First-principles data

r²SCAN gives the barium scandium gallium oxide Ba6Sc2Ga4O15 [No. 13] a net magnetization of 0.00 μB/atom.